| formula | space group | system | functional | strong-absorption onset (α = 10 μm⁻¹) [eV] | R(589 nm) [%] | index of refraction at 589 nm | optical constant k at λ = 589 nm | index of refraction at 193 nm | optical constant k at λ = 193 nm | experiment |
|---|---|---|---|---|---|---|---|---|---|---|
| B<sub>4</sub>BiAsSb<sub>2</sub> | Amm2, No. 38 | -1.6% (001) biaxial strain | GW (G0W0 from HSE06) | 3.246 | 30.65 | 3.480 | 0.037 | 2.344 | 3.368 | - |
| CsCl-type strontium telluride | - | - | PBEsol | 1.754 | 30.61 | 3.316 | 0.700 | 1.299 | 2.351 | SrTe (Fm-3m): refractive index 2.408 (at 589 nm) |
| Al<sub>4</sub>As<sub>3</sub>Sb | P-4m2, No. 115 | - | DD-PBE0 | 3.027 | 29.21 | 3.351 | 0.039 | 1.280 | 2.702 | - |
| Hg<sub>3</sub>Cd<sub>5</sub>S<sub>8</sub> | P3m1, No. 156 | P3m1-ordered, unlike-pair fraction 25% | HSE06 | 2.750 | 19.38 | 2.522 | 0.331 | 2.250 | 1.107 | - |
| Sc2VAsO8 | Amm2 | +2.25% biaxial strain in the (001) plane | rMS-RPBEl | 4.121 | 12.62 | 2.102 | 0.000 | 2.099 | 1.046 | - |
| H4NiO2F2 | C2/m | - | HSE12s | 10.78 | 3.130 | 1.430 | 0.000 | 1.487 | 0.000 | - |
| CrRuP | Pnma | at 7.5 GPa | r2SCANh | 1.290 | 54.87 | 5.111 | 2.820 | 1.937 | 2.058 | - |
| SnHf<sub>2</sub>S<sub>4</sub>Se<sub>2</sub> | P3m1, No. 156 | +1.5% biaxial strain in (0001), no Poisson relaxation | rev-vdW-DF2 | 1.778 | 39.71 | 4.065 | 1.147 | 1.846 | 2.425 | - |
| MgSrO<sub>4</sub> | C2, No. 5 | - | r2SCAN | 4.071 | 8.853 | 1.847 | 0.000 | 1.992 | 0.136 | - |
| WSI<sub>4</sub> | P-1, No. 2 | - | r2SCAN+rVV10 | 0.986 | 33.23 | 2.913 | 1.463 | 1.599 | 0.947 | - |
| Zr4Au4AlGa3 | P-43m | +1% uniaxial strain along [001] | r2SCANh | 1.440 | 47.83 | 5.222 | 1.151 | 1.673 | 2.066 | - |
| CdAs2 | I4122 | -1% biaxial strain in the (110) plane | HSE06 | 2.243 | 36.78 | 4.056 | 0.318 | 1.474 | 2.337 | - |